r2SCAN+rVV10 predicts that GaAsBr [R-3m] has a theoretical density of 4.57 g/cm^3 and a cohesion energy of 3.09 eV per atom. r2SCAN gives shandite-type Rh₃Tl₂S₂ a formation energy from the elements of -0.41 eV per atom. phonons alone in PBEsol, at 300 K gives Ti₄AlGeC₂ [P6̄m2] an electron mean free path λ (300 K) of 10.9 nm. r2SCAN gives ZnPt(CN)4 [P-42m] an εs of 4.5. r2SCAN+rVV10 predicts that Ti₆Cu₂Ag intermetallic [I4/mmm] has a total magnetic moment per atom of 0.00 μB/atom. r2SCAN+rVV10 predicts that TeSeO₄ [P2₁] has a theoretical density of 5.31 g/cm^3 and an energy relative to the most stable decomposition products of 31 meV per atom. In experiments on TeSeO4 (Cc), the density is 4.927 g/cm³ (X-ray diffraction). Boltzmann equation in r2SCAN predicts that the sodium sulfide Na₂S [P6̄2m] (temperature: 300) has a r²SCAN-calculated mean κph at room temperature of 1.49 W m⁻¹ K⁻¹. r2SCAN+rVV10 with independent particles and HSE06's gap, at long wavelengths predicts that downeyite (SeO₂) (gap: HSE06, wavelength: 589, thickness: 500) has a static refractive index in the independent-particle approximation of 1.98 and a long-wavelength birefringence in the independent-particle approximation of 0.093. Experimentally, it has a refractive index of 1.76 (at 589 nm) and a size of the birefringence of 0.03 (at 589 nm). r2SCAN+rVV10 gives the lanthanum iridium silicide LaIrSi₂ [Cmcm] a formation energy from the elements of -1.01 eV per atom. r2SCAN gives Li₂EuGeS₄ [I4̄2m] a mean atomic volume of 20.6 Å^3/atom. r2SCAN+D4 gives Ge₂Br [P3̄m1] a m*_DOS,e of 0.43 m₀, a smallest splitting between the lowest and next conduction bands near the conduction band minimum of 0.04 eV, a smallest principal value of the conduction-band effective mass tensor of 0.08 m₀, a heaviest principal electron mass of 30.6 m₀, a vertical energy gap from the conduction band edge to the next band up of 0.04 eV and a hole density-of-states effective mass of 1.09 m₀. r2SCAN+rVV10 gives rock-salt ScSb [Fm-3m] a total magnetic moment per atom of 0.00 μB/atom. r2SCAN+rVV10, averaged at 300 K gives MgCd2MnTe4 [I-42m] an average hole effective mass of 0.94 m₀. vdW-DF-cx gives TlTaS2 [P-6m2] a total magnetic moment per atom of 0.00 μB/atom. r2SCAN+rVV10 predicts that the barium silver tin arsenide BaAg₂SnAs [I4mm] has a formation energy from the elements of -0.53 eV per atom. r2SCAN+D4 gives hexagonal GeSe a theoretical density of 5.26 g/cm^3 and an energy relative to the most stable decomposition products of -9 meV per atom. In the lab, GeSe (orthorhombic, Pnma) shows a density of 5.52 g/cm³.